First-principles data

B2GP-PLYP-D3(BJ)//ωB97X-D3(BJ) gives the gas-phase dissociative electron attachment e⁻ + GeH3(OMe) → GeH2(OMe) + H⁻ (remark: not checked against measurements) a thermodynamic threshold (T = 0 K) of 2.94 eV.